Task: estimate the ωB97X-D3(BJ) result for the transition state of the gas-phase reaction Ru(cyclo[CHCHCHCHN])(EtCp) + C6H5OH → Ru(OC6H5)(cyclo[CHCHCHCHN]) + EtCpH (singlet path; second reactant: a molecular model of a phenolic hydroxyl; surface modeled: an oxidised carbon mask, or a resist; EtCpH: 1-ethylcyclopentadiene).
Answer: Ru-C distance (breaking bond) 2.17 Å, Ru-C Mayer bond order (breaking bond) 1.34, H-O distance (breaking bond) 1.24 Å, H-O Mayer bond order (breaking bond) 0.38, Ru-O distance (forming bond) 2.10 Å and Ru-O Mayer bond order (forming bond) 0.38